Calculated properties

crystal; symmetry; functional; remark; result
SrInON; Pca21; DFT (r2SCAN); -; lattice thermal conductivity along the most conductive direction at room temperature (BTE, r2SCAN) 8.93 W/m·K
InMn2Mo3Se8; R-3m; DFT (r2SCAN); -; heat of formation -0.61 eV/atom
Ag2HgGeO4; Fmm2; DFT (r2SCAN); only rough, in a semimetal; plasma frequency anisotropy ωp,mid/ωp,max along the principal axes 0.65
AsGaSZn; R3m; Boltzmann equation in r²SCAN+rVV10; -; "off-diagonal fraction κOD/κL at room temperature (BTE, r2SCAN) 1.00 %; κL anisotropy (max/min) at room temperature from the r²SCAN phonon BTE 1.05; κ_lat along the lowest-conductivity axis (T = 300 K, BTE, r²SCAN) 21.67 W/m·K; mean phonon Γ/ω at room temperature (r2SCAN BTE) 1.40 %; isotropic average of the lattice thermal conductivity tensor at room temperature (Boltzmann transport, r2SCAN meta-GGA) 22.41 W/m·K"